DFT results

Crystal & Symmetry & System & Functional & Remark & Surface energy γ [J/m2] & observed \\
\hline
CaMgCl4 & P2/m & (101) surface & r2SCAN+rVV10 & - & 0.36 & - \\
(01$\bar{1}$1)-oriented trigonal BiTe$_2$ surface & P$\bar{3}$m1 & - & rev-vdW-DF2 & - & 0.31 & - \\
(221)-oriented tetragonal Ga$_2$Mg$_{29}$Te$_{32}$ surface & P$\bar{4}$2m & - & r2SCAN+rVV10 & - & 0.55 & - \\
(11$\bar{2}$0)-oriented rhombohedral Bi$_3$Ca$_{13}$Se$_4$I$_9$ surface & R3 & - & r2SCAN meta-GGA & - & 0.33 & - \\
hexagonal CaO (burnt lime) & P6$_3$/mmc & (11$\bar{2}$4)-oriented surface & r2SCAN meta-GGA & - & 1.06 & CaO (Fm-3m): mean surface energy 1.31 J/m² (298 K, surface enthalpy) \\
(061)-oriented orthorhombic ReVN$_3$ surface & Cmcm & - & r2SCAN meta-GGA & - & 1.53 & - \\
Fe5Ni3 & P4/mmm & (104) surface & r2SCAN meta-GGA & - & 2.41 & - \\
(101)-oriented tetragonal NiCeGe$_3$ surface & I4mm & - & DFT-LDA & - & 1.28 & - \\
(01$\bar{1}$5)-oriented rhombohedral Au$_4$Cu surface & R$\bar{3}$m & - & r2SCAN meta-GGA & - & 0.95 & Cu0.2Au0.8 (alloy): mean surface energy 1.14 J/m² (1123 K) \\
(011)-oriented monoclinic Ru$_8$ThNd$_7$O$_{24}$ surface & Pm & - & r2SCAN meta-GGA & - & 1.46 & - \\
(110)-oriented tetragonal Nb$_4$Rh$_3$O$_{14}$ surface & P4$_2$/mnm & - & r2SCAN meta-GGA & - & 0.89 & - \\
uzonite (tetraarsenic pentasulfide) & - & (10$\bar{2}$)-oriented surface & r2SCAN+rVV10 & - & 0.18 & - \\
(110)-oriented X2-scandium monosilicate surface & - & - & r2SCAN meta-GGA & - & 1.17 & - \\
(301)-oriented tetragonal CuCs$_2$AsSe$_4$ surface & I$\bar{4}$ & - & r2SCAN meta-GGA & - & 0.23 & - \\
(120)-oriented triclinic Ni$_9$ZnO$_{10}$ surface & P$\bar{1}$ & - & r2SCAN+U & - & 1.10 & - \\
In2TeS4 & I4/m & (101) surface & r2SCAN+rVV10 & - & 0.49 & - \\
Zr3WRe5 & R-3m & (10-14) surface & r2SCAN meta-GGA & - & 3.09 & - \\
(100)-oriented cubic Ag$_3$Ba$_4$Si$_{20}$ surface & P$\bar{4}$3n & - & r2SCAN meta-GGA & - & 0.89 & - \\
(100)-oriented monoclinic Ni$_2$Y$_5$ surface & C2/c & treated as non-magnetic & r2SCAN meta-GGA & - & 1.12 & - \\
(130)-oriented orthorhombic Ru$_5$Nd$_2$B$_4$ surface & Fmmm & - & r2SCAN meta-GGA & - & 2.02 & - \\
(201)-oriented tetragonal Ga$_5$Cd$_2$Cu$_4$Na surface & P4/mbm & - & r2SCAN meta-GGA & - & 0.70 & - \\
(0001)-oriented rhombohedral SiB$_6$CP$_6$ surface & R3m & - & r2SCAN+rVV10 & - & 2.59 & - \\
trigonal GeS$_2$ (germanium disulphide) & P3$_2$21 & (10$\bar{1}$0)-oriented surface & r2SCAN+rVV10 & - & 0.28 & - \\
(001)-oriented triclinic WCrO$_6$ surface & P$\bar{1}$ & treated as non-magnetic & r2SCAN+U+rVV10 & - & 0.33 & - \\
AlTe3 & Ibam & (120) surface & r2SCAN+D4 & perhaps lowered by a distortion & 0.15 & - \\
NaTaPd6 & P4/mmm & (201) surface & r2SCAN meta-GGA & - & 1.47 & - \\
(120)-oriented orthorhombic ordered Ga$_{0.5}$Al$_{0.5}$P surface & Pmc2$_1$ & - & r2SCAN meta-GGA & - & 0.85 & - \\
(001)-oriented monoclinic CuLu$_2$LiSe$_4$ surface & P2$_1$/c & - & r2SCAN meta-GGA & - & 0.54 & - \\
La2AlIrO6 & P21/c & (100) surface & r2SCAN meta-GGA & - & 1.63 & - \\
(100)-oriented tetragonal ordered BaCd$_{0.5}$Zn$_{0.5}$Te$_2$ surface & I$\bar{4}$2m & - & r2SCAN+rVV10 & - & 0.53 & - \\
(100)-oriented cubic AuPdNb$_6$ surface & Pm$\bar{3}$ & - & r2SCAN meta-GGA & - & 2.39 & - \\
(120)-oriented orthorhombic perovskite cadmium metatitanate surface & Pnma & - & r2SCAN meta-GGA & - & 1.04 & - \\